DFT-HSE06 run on wurtzite InN (P63mc), Ti on In's site, with the pure elements as reservoirs (remark: an unsure finite-size correction; a hybrid suits this metal reservoir poorly; not checked against measurements) finished: E_form (EF at midgap) = -4.70 eV, most stable charge state with the Fermi level at midgap = 1 e, defect formation energy of the +1 charge state for EF at the valence band edge = -5.04 eV
r²SCAN with HSE06 band edges run on wurtzite ZnO (P63mc), interstitial Si, with the pure elements as reservoirs (remark: a lower state may be missing; an unsure finite-size correction; not checked against measurements) finished: E_form (EF at midgap) = -1.64 eV, most stable charge state with the Fermi level at midgap = 4 e
r²SCAN with HSE06 band edges run on aluminum arsenide (AlAs), gadolinium-on-aluminum substitution, μi = μi(pure element) for every species (remark: the guest's 4f shell is frozen; not checked against measurements) finished: E_form (EF at midgap) = -0.16 eV, most stable charge state with the Fermi level at midgap = 0.00 e
rev-vdW-DF2 with HSE06 band edges run on zinc-blende InAs (F-43m), Li on In's site, with the pure elements as reservoirs (remark: not checked against measurements) finished: E_form (EF at midgap) = 0.92 eV, most stable charge state with the Fermi level at midgap = -2 e
rev-vdW-DF2 with HSE06 band edges run on silicon carbodiimide nitride (Si2CN4) (Aea2, no. 41), phosphorus-on-silicon substitution, μi = μi(pure element) for every species (remark: not checked against measurements) finished: E_form (EF at midgap) = 2.89 eV, most stable charge state with the Fermi level at midgap = 1 e
r²SCAN with HSE06 band edges run on monoclinic zirconium dioxide, sodium interstitial, μi = μi(pure element) for every species (remark: a lower state may be missing; not checked against measurements) finished: E_form (EF at midgap) = 0.67 eV, most stable charge state with the Fermi level at midgap = 1 e
rev-vdW-DF2 with HSE06 band edges run on CaF2 (Fm-3m), As on Ca's site, with the pure elements as reservoirs (remark: not checked against measurements) finished: E_form (EF at midgap) = 7.67 eV, most stable charge state with the Fermi level at midgap = 1 e
DFT-HSE06 run on 4H-silicon carbide, hydrogen interstitial, μi = μi(pure element) for every species (remark: a lower state may be missing; not checked against measurements) finished: E_form (EF at midgap) = 2.22 eV, most stable charge state with the Fermi level at midgap = 1 e, defect formation energy of the +1 charge state for EF at the valence band edge = 0.65 eV, defect formation energy of the -1 charge state for EF at the valence band edge = 4.19 eV
rev-vdW-DF2 with HSE06 band edges run on AlSb (F-43m), interstitial H, with the pure elements as reservoirs (remark: not checked against measurements) finished: E_form (EF at midgap) = 0.91 eV, most stable charge state with the Fermi level at midgap = -1 e
r²SCAN with HSE06 band edges run on ordered Sc0.125Al0.875N (Cm, no. 8), boron-on-scandium substitution, atomically ordered alloy, each species in equilibrium with its pure elemental phase (remark: not checked against measurements) finished: E_form (EF at midgap) = 2.13 eV, most stable charge state with the Fermi level at midgap = 0.00 e
r²SCAN+rVV10 with HSE06 band edges run on rhombohedral antimony(III) telluride, tin-on-antimony substitution, μi = μi(pure element) for every species (remark: an unsure finite-size correction; not checked against measurements) finished: E_form (EF at midgap) = -0.44 eV, most stable charge state with the Fermi level at midgap = -1 e
DFT-HSE06 run on rhombohedral yttrium oxyfluoride, sodium-on-yttrium substitution, μi = μi(pure element) for every species (remark: a hybrid suits this metal reservoir poorly; not checked against measurements) finished: E_form (EF at midgap) = 6.08 eV, most stable charge state with the Fermi level at midgap = -2 e, defect formation energy of the 0 charge state for EF at the valence band edge = 8.99 eV, defect formation energy of the -2 charge state for EF at the valence band edge = 12.71 eV
rev-vdW-DF2 with HSE06 band edges run on silicon (Si), selenium at a substitutional site, μi = μi(pure element) for every species (remark: not checked against measurements) finished: E_form (EF at midgap) = 1.17 eV, most stable charge state with the Fermi level at midgap = 1 e
rev-vdW-DF2 with HSE06 band edges run on rutile tin dioxide, fluorine-on-oxygen substitution, μi = μi(pure element) for every species (remark: not checked against measurements) finished: E_form (EF at midgap) = -1.69 eV, most stable charge state with the Fermi level at midgap = 1 e
r²SCAN with HSE06 band edges run on YAG (Y3Al5O12) (Ia-3d), As on Al's site, on the 16a site with 6 O neighbours at a mean 1.92 Å, with the pure elements as reservoirs (remark: not checked against measurements) finished: E_form (EF at midgap) = 6.39 eV, most stable charge state with the Fermi level at midgap = 2 e
DFT-HSE06 run on wurtzite CdS (P63mc), interstitial Fe, with the pure elements as reservoirs (remark: a lower state may be missing; a hybrid suits this metal reservoir poorly; not checked against measurements) finished: E_form (EF at midgap) = 0.60 eV, most stable charge state with the Fermi level at midgap = 2 e, defect formation energy of the +2 charge state for EF at the valence band edge = -1.63 eV, defect formation energy of the +1 charge state for EF at the valence band edge = -0.11 eV
rev-vdW-DF2 with HSE06 band edges run on rhombohedral BTO (R3m, no. 160), fluorine-on-oxygen substitution, μi = μi(pure element) for every species (remark: not checked against measurements) finished: E_form (EF at midgap) = -1.79 eV, most stable charge state with the Fermi level at midgap = 1 e
DFT-HSE06 run on tungstenite (tungsten disulfide) (P6_3/mmc, no. 194), nickel-on-tungsten substitution, μi = μi(pure element) for every species (remark: a lower state may be missing; a hybrid suits this metal reservoir poorly; not checked against measurements) finished: E_form (EF at midgap) = 4.45 eV, most stable charge state with the Fermi level at midgap = -1 e, defect formation energy of the -1 charge state for EF at the valence band edge = 5.24 eV, defect formation energy of the -2 charge state for EF at the valence band edge = 6.55 eV
r²SCAN with HSE06 band edges run on ferroelectric LiTaO3 (R3c), interstitial H, with the pure elements as reservoirs (remark: a lower state may be missing; not checked against measurements) finished: E_form (EF at midgap) = -0.53 eV, most stable charge state with the Fermi level at midgap = 1 e
rev-vdW-DF2 with HSE06 band edges run on cadmoselite (cadmium selenide), silicon-on-selenium substitution, μi = μi(pure element) for every species (remark: not checked against measurements) finished: E_form (EF at midgap) = 3.77 eV, most stable charge state with the Fermi level at midgap = 0.00 e
DFT-HSE06 run on α-silicon nitride (P31c, no. 159), niobium-on-silicon substitution, Wyckoff 6c, CN = 4 (N), d_avg = 1.74 Å, μi = μi(elemental phase) (remark: a hybrid suits this metal reservoir poorly; not checked against measurements) finished: E_form (EF at midgap) = 2.62 eV, most stable charge state with the Fermi level at midgap = 0.00 e, defect formation energy of the +1 charge state for EF at the valence band edge = -0.24 eV, defect formation energy of the 0 charge state for EF at the valence band edge = 2.62 eV, defect formation energy of the -1 charge state for EF at the valence band edge = 6.59 eV, defect formation energy of the -3 charge state for EF at the valence band edge = 17.59 eV
rev-vdW-DF2 with HSE06 band edges run on wurtzite GaN (P63mc), Cu on Ga's site, with the pure elements as reservoirs (remark: not checked against measurements) finished: E_form (EF at midgap) = 4.06 eV, most stable charge state with the Fermi level at midgap = -1 e
DFT-HSE06 run on YAl3N4 (Cm, no. 8), copper-on-aluminum substitution, ordered compound, not a random alloy, Wyckoff site 2a, 4 × N at d_avg = 1.96 Å, Δμi = 0 for every element i (relative to the pure element) (remark: not checked against measurements) finished: E_form (EF at midgap) = 4.53 eV, most stable charge state with the Fermi level at midgap = -1 e, defect formation energy of the +4 charge state for EF at the valence band edge = 2.96 eV, defect formation energy of the +3 charge state for EF at the valence band edge = 3.20 eV, defect formation energy of the -1 charge state for EF at the valence band edge = 6.40 eV, defect formation energy of the -2 charge state for EF at the valence band edge = 8.61 eV
r²SCAN with HSE06 band edges run on ordered Hf0.5Zr0.5O2 (P-1, no. 2), lanthanum-on-zirconium substitution, atomically ordered alloy, each species in equilibrium with its pure elemental phase (remark: not checked against measurements) finished: E_form (EF at midgap) = 2.27 eV, most stable charge state with the Fermi level at midgap = -1 e